First-principles data

When TiV2C2 [Immm] is calculated with PET-MAD-S 1.6 (machine-learned potential), the lowest q = 0 optical phonon frequency ν_opt (minus sign if imaginary) is 196.3 cm⁻¹.
We ran LAK on TiPtNi2Si4 [Pm] (-2% axial strain in the [001] direction) and found that its calculated VBM–CBM gap is 0.00 eV.
We ran LDA on Lu3NbO7 [Pnma] (remark: doubtful: it includes the strain energy of another functional's geometry) and found that its formation energy per atom is -3.69 eV atom⁻¹.
We ran r2SCAN on triplatinum tetroxide (Pt3O4) [Pm-3n] (-1% axial strain in the [001] direction) and found that its volume is 12.5 Å3/atom.
We ran HSE06 on NiBiO4 [I41md] and found that its largest single-site spin moment (m_max) is 1.088 μB.
When PdNi2In [I-4m2] is calculated with PBEsol, the formation energy per atom is -0.18 eV atom⁻¹.
We ran vdW-DF on LiCuSO4 [I-4] and found that its compression modulus is 46 GPa.
We ran SOGGA on Au5Ag4Sb [P3m1] (at 4 GPa) and found that its average DOS within approximately ±0.2 eV of the Fermi level is 0.267 states/eV per atom.